AlAs₂Na₃ [Ibam, No. 72]
functional: G0W0@r²SCAN, before the exciton
calculated QP gap E_g (G₀W₀, no e–h interaction): 2.09 eV

KCuHfTe3 [Cmcm]
functional: r²SCAN+rVV10
formation energy: -0.90 eV per atom

AgSiBO4 [R-3m]
functional: HSE06
calculated smallest direct band-gap energy E_g,dir: 4.16 eV

C₂NbTa [I4₁/amd, No. 141]
functional: r2SCAN
formation energy: -0.67 eV per atom